Compound, Case, Theory, Remark, Energy relative to the bulk monoclinic (P21/c) phase and free H2O at 0 K [meV per cation], Energy above the lowest structure found for this film [meV per cation]
isolated slab with 5 metal-atom layers built from bulk non-polar Pbcn HfO2 in the (111) orientation, "indexed with a = 4.9 Å, b = 5.7 Å, c = 5.2 Å, coverage of 2 H2O per 48 Å² on each surface", r2SCAN+rVV10, not checked against measurements; it may have no barrier to the lower form; only metastable, 230.2, 52